DFT results

| crystal | space group | functional | magnetic moment [μB/atom] | experiment |
|---|---|---|---|---|
| Cd$_{5}$TeS$_{4}$ | I$\bar{4}$m2, #119 | HSE06+D3 | 0.00 | - |
| MgPt$_{2}$Si$_{2}$ | P4/nmm, #129 | r2SCAN meta-GGA | 0.00 | - |
| LiNi2Ir | Cmmm | r2SCAN meta-GGA | 0.27 | - |
| La6CoIn2 | C2/m | r2SCAN meta-GGA | 0.00 | - |
| Heusler Co$_{2}$ZrSn | Fm$\bar{3}$m, #225 | r2SCAN meta-GGA | 0.50 | saturation moment per atom 0.453 μB (Heusler) |
| PdP$_{2}$ | C2/c, #15 | HSE06 hybrid DFT | 0.00 | - |
| HfCo$_{2}$Si$_{2}$ | I4/mmm, #139 | r2SCAN meta-GGA | 0.00 | - |
| Fe$_{4}$Al$_{3}$Si | I4/mmm, #139 | r2SCAN meta-GGA | 0.00 | - |